First-principles data

HSE gives an O vacancy with added H near the interface of amorphous Al2O3 on β-Ga2O3(-201) (5.0 Å into the amorphous Al2O3 from interface 1) (remark: one site in one model; shallow levels aren't counted; the passivant doesn't stay bonded at the defect) a ground-state charge q at the p-type limit (E_F = VBM) of β-Ga2O3 of 3 e and a stable charge state at E_F = CBM of β-Ga2O3 of 1 e.
transition-state theory on PBEsol gives the Pd monomer at an A step (square microfacet) on Rh(111) (remark: the same calculation in r2SCAN+rVV10 missed its lab check on barriers) a k_edge per path for hopping along the step foot (T = 25 °C) of 2600 s⁻¹, a k_edge per path for hopping along the step foot (T = 100 °C) of 180000 s⁻¹, a k_edge per path for hopping along the step foot (T = 250 °C) of 2.3e+07 s⁻¹ and a k_edge per path for hopping along the step foot (T = 400 °C) of 3.4e+08 s⁻¹.
r2SCAN+rVV10 on r2SCAN geometries gives interstitially incorporated Rh in amorphous Hf2Si2O5N2 (ensemble mean over amorphous models, lowest-energy site in each) (remark: not checked against measurements; a learned potential made the glass) an ε(2+/+) − E_v of 0.92 eV, an ε(+/0) − E_v of 1.71 eV and an ε(0/-) − E_v of 1.95 eV.
CCSD(T)//ωB97X-D3(BJ) gives the gas-phase dissociative ionization e⁻ + SbCl2(OSiMe3) → SbCl(OSiMe3)⁺ + Cl + 2 e⁻ (remark: not checked against measurements) a thermodynamic threshold (T = 0 K) of 10.94 eV.
r²SCAN gives an O atom (neighbours Ga at 1.86 Å (which has 3 O), Ga at 1.88 Å (4 O), Zn at 1.96 Å (4 O); 2.74 Å from the defect) at an O vacancy with one H 3.6 Å away (charge 0; as H on metal; the missing O was bonded to 1 Ga and 3 Zn; the metals nearest to the vacant site are Zn at 1.4 Å, Ga at 1.8 Å, Ga at 3.2 Å, Zn at 3.4 Å and Ga at 3.6 Å) in amorphous In-Ga-Zn oxide (In:Ga:Zn = 1:3:2) (remark: not checked against measurements; a learned potential made the glass; this form is never the stable one in HSE06) an A_iso(¹⁷O) of -55.2 MHz, a ¹⁷O HFC tensor principal value of least magnitude of -44.4 MHz, an oxygen-17 principal hyperfine parameter A of intermediate magnitude of -44.8 MHz and a largest-magnitude principal value of the ¹⁷O hyperfine tensor of -76.5 MHz.
PBEsol at r2SCAN's lattice predicts that the magnesium–hydrogen complex (Mg_Ga–H_i) in gallium(III) arsenide (GaAs) (Cs-symmetric defect, net charge 0) (remark: the cell may be too small) has a length of the H–As bond at the defect center in a supercell of 64 lattice sites with single-k-point sampling of 1.567 Å and a length of the Mg–H bond at the defect center in a supercell of 64 lattice sites with single-k-point sampling of 1.922 Å.
GGA-PBEsol predicts that the band of the O-H stretch of OH bonded to Hf (the highest in wavenumber of 3 such; one mode per cell) at the reacting site before the step Hf-O-H* + Hf(NMe2)4 → Hf-O-Hf(NMe2)3* + HNMe2 (earlier: HfCl4 binds at O-H and loses Cl as HCl, then H2O replaces the grafted group's Cl with OH, releasing HCl (three times)) on α-cristobalite SiO2(101) surface with 4.9 single silanol groups per nm² (cell covering 1.6 square nanometres) (remark: such values missed their lab check in r2SCAN+rVV10) has a vibrational frequency in the harmonic approximation of 3828 cm^-1.
RPBE//rev-vdW-DF2 predicts that AlH(CH3O)* splitting into AlH* and CH3O* on the (110) facet of D0₂₃-ZrAl3, Al-terminated has an E_a from the adsorbed reactant of 0.66 eV.
r2SCAN+rVV10//rev-vdW-DF2 predicts that C atom adsorbed on Ir(111) at a N precoverage of 5.8 nm⁻² (1.03 nm² of surface per periodic cell) (remark: the same calculation in rev-vdW-DF2 missed its lab check on clean surfaces) has a reaction energy of formation from gaseous CH4 and gaseous H2 of 2.54 eV and a ΔE_ads relative to the clean surface (positive = weaker adsorption) of 1.14 eV.
G0W0@ωB97X-D3(BJ)//ωB97X-D3(BJ) gives gaseous Zr(NCO)4 (name: tetrakis(isocyanato)zirconium) (remark: not checked against measurements) an ionisation energy of occupied level 7, counted from the highest, degenerate levels grouped of 18.0 eV, an ionisation energy of occupied level 8, counted from the highest, degenerate levels grouped of 28.8 eV, an ionisation energy of occupied level 9, counted from the highest, degenerate levels grouped of 34.3 eV and an ionisation energy of occupied level 10, counted from the highest, degenerate levels grouped of 38.8 eV.
rev-vdW-DF2//r2SCAN+rVV10 predicts that the etch step (*Ge)(*GeH)(*Si)SiH → the surface without it + SiH2(g) (SiH2 leaving, with its neighbour's H) on Si0.5Ge0.5(100)-(2×1), with one H on each dimer atom (at the Si that starts bonded to H at 1.49, Si at 2.36, Ge at 2.40 and Ge at 2.45 Å, whose 2.40 Å bond breaks, whose 2.36 Å bond breaks, whose 2.45 Å bond breaks, 1.22 nm² cell) (remark: r2SCAN+rVV10 missed its lab check on barriers; for the first to leave a perfect terrace; one random arrangement of the alloy; the products lie above the transition state; the saddle covers only part of the step) has an activation energy of 1.15 eV.
harmonic transition-state theory on RPBE//rev-vdW-DF2 gives the surface reaction CHCHCH_ads → C2H2_ads + CH_ads over Pt(111) a log10 of the rate constant of the forward reaction in s⁻¹ at 200 °C of 2.0, a log10 of the rate constant of the forward reaction in s⁻¹ at 300 °C of 4.0, a log10 of the rate constant of the forward reaction in s⁻¹ at 400 °C of 5.4 and a 300 °C reverse rate constant per site at unit coverages, log10(k/s⁻¹) of -0.5.